| Crystal | System | Theory | Remark | Result |
|---|---|---|---|---|
| a-InGaZnO4 model prepared by cooling at 270 K/ps | Ga atom (bonded to 5 O; 3.73 Å from the defect) at an O vacancy holding one H (charge +1; as H on metal; the missing O was bonded to 1 In and 3 Zn; nearest metals Zn at 1.9 Å, Zn at 1.9 Å, Zn at 2.3 Å, In at 2.4 Å and Ga at 3.6 Å) | r²SCAN | not checked against measurements; a learned potential made the glass; without the cell's charged background, about 0.2 eV higher per unit of positive charge; with the core hole its sign may differ | initial-state contribution to the Ga 1s binding energy shift from the average over Ga atoms in the defect-free film -0.13 eV; initial-state Ga 1s core-level binding energy shift relative to the same atom in the defect-free structure 0.16 eV |
| gas-phase reaction Si(CH3)3(NHSi(CH3)3) + cyclo[NHSiH2NHSiH2] → Si(CH3)3(NHSiH2NHSiH2NHSi(CH3)3) | second reactant: a molecular model of a silazane ring of two Si; surface modeled: silicon nitride | ωB97X-D3(BJ) | - | Hirshfeld charge on the less positive Si at the reaction site in the product 0.40 e; Hirshfeld charge on the more positive Si at the reaction site in the product 0.42 e |
| gaseous ZnI⁻ | singlet, anion of: zinc monoiodide | ωB97X-D3(BJ) | - | Zn–I distance 2.907 angstrom |
| the reaction SiH2F2* → SiH2F* + F* on Si-terminated NbSi2(10-12) | - | harmonic transition-state theory on r2SCAN+rVV10//rev-vdW-DF2 | the same calculation in rev-vdW-DF2 missed its lab check on barriers | log10 of the rate constant of the forward reaction in s⁻¹ at 200 °C 6.5; log10 of the rate constant of the forward reaction in s⁻¹ at 300 °C 7.6; log10 of the rate constant of the forward reaction in s⁻¹ at 400 °C 8.4; log10 of the backward rate constant in site⁻¹ s⁻¹ at 300 °C and unit coverages 7.7; log10 of the reactive sticking probability at 300 °C -1.3 |
| wz-GaN | (0001) film, +2% biaxial strain, homogeneous polarization switching via the h-BN-like structure | r2SCAN+rVV10 | this method missed its lab check; real films switch at far lower fields | ideal coercive field from the steepest point of the switching energy profile, forward 39.2 MV/cm; intrinsic coercive field from the maximum slope of the switching path, backward 39.2 MV/cm |
| amorphous In-Zn oxide (In:Zn = 1:3) | O atom (bonded to 2 In and 2 Zn; 3.18 Å from the defect) at an O vacancy (charge 0; the missing O was bonded to 2 In and 1 Zn; nearest metals Zn at 1.6 Å, In at 1.9 Å, In at 2.3 Å, Zn at 2.7 Å and Zn at 3.1 Å) | HSE06 on r2SCAN geometries | such values missed their lab check; a learned potential made the glass; it may ionize in a larger cell; the sign means little, as η is near 1 | oxygen-17 quadrupolar coupling C_Q 1.20 MHz |
| bare W(110) | reaction HfCp(NMe2)3 → C11H22HfN3* + H* (by C-H scission; HfCp(NMe2)3 = (cyclopentadienyl)tris(dimethylamido)hafnium) at a full inhibitor layer of butanoic acid (bound by nPrCOOH → C4H7O* + O* + ½ H2; 4.0 per nm²), 1.48 nm² cell, gas at 10 Pa | transition-state theory on rev-vdW-DF2//r2SCAN+rVV10 | not checked against measurements; a product has no bond to the surface, and might desorb; assumes that the H is carried off; with estimated vibrations | log10 of the net turnover frequency in s⁻¹ at 150 °C, neglecting competing reactions -7.8; log10 of the net turnover frequency in s⁻¹ at 250 °C, neglecting competing reactions -7.7; log10 of the net turnover frequency in s⁻¹ at 350 °C, neglecting competing reactions -7.6 |
| H dissociation step AlH(N(CH3)2)(ad) → Al(N(CH3)2)(ad) + H(ad) on the Al/Ni-terminated NiAl(110) slab | - | rev-vdW-DF2 | this method missed its lab check | Ea from the adsorbed reactant 0.31 eV |